Compound; Space group; Theory; Alloy formation enthalpy from the P4/nmm parent compounds ZrCuGeAs and ZrCuSiAs [meV per atom]
Zr4Cu4SiGe3As4; I-42m; SOGGA; 1.551